When a (01-12) slab of Sn<sub>3</sub>Li<sub>4</sub>Se<sub>8</sub> (space group R-3m, No. 166) is calculated with r2SCAN, the E<sub>surf</sub> is 0.33 J m-2.

We ran the study of doping limits (r²SCAN, against HSE06's band edges) on chalcopyrite copper gallium telluride and found that its n-type Fermi-level limit below E<sub>C</sub> is 0.609 eV and its p-type Fermi-level pinning energy above the valence-band maximum is -0.38 eV.

We ran DD-r²SCANH with spin-orbit coupling on chalcopyrite copper indium telluride and found that its difference between the lowest direct and fundamental band gaps (E<sub>dir</sub> − E<sub>g</sub>) in DD-r2SCANH is 0.00 eV.

We ran a hydrogen-like model (on r²SCAN+rVV10's band mass) on an interstitial silver atom in SnMgCu<sub>2</sub>Te<sub>4</sub> (space group I-42m, No. 121) (remark: a hydrogen-like estimate) and found that its position of the defect's donor level below E<sub>CBM</sub> is 0.03 eV and its deepest defect level measured from the nearest band edge is 0.03 eV.